Simulation summary

| Crystal | Case | Method | Remark | E_form (EF = electrode Fermi level, μ referenced to molecular O2) [eV] | Gettering energy of this site's O into interior interstitial sites of the electrode (negative = favorable) [eV] | Energy change on moving this site's O atom to the closer interface (negative if energetically favorable) [eV] |
|---|---|---|---|---|---|---|
| O vacancy in Mo(110)/m-HfO2(010)/Mo(110) | N = 9.4×10¹³ cm⁻², m-HfO2 site coordinated to 4 Hf, 9.1 Å from the electrode's outermost plane at interface 2 | LAK | one site in one model; not checked against measurements | 6.69 | 6.08 | 1.76 |